First-principles data

[optPBE-vdW] wolframite-type ScNbO4 in No. 13, vanadium at the Sc position, 1 out of 4 (remark: doubtful: it includes the strain energy of another functional's geometry): ΔE_sub = 3.8 eV
[rVV10] ZnTeMoO6 in No. 18, sheet, 1-layer: formation energy from the elements = -1.6 eV per atom
[vdW-DF2] 1:2 ordered perovskite Ba3CaTa2O9, W at the Ta position (W_Ta), 1 out of 6 (remark: doubtful: it includes the strain energy of another functional's geometry): ΔE_sub = 3.5 eV
[MS0] ordered MgSe0.8Te0.2 in No. 119: average electron effective mass = 0.24 m0